Calculated properties

We ran MACE-MPA-0 (machine-learned potential) on Mg2ZnNiO4 [Cmmm] (remark: not the ground state) and found that its V/N is 9.8 Å^3/atom.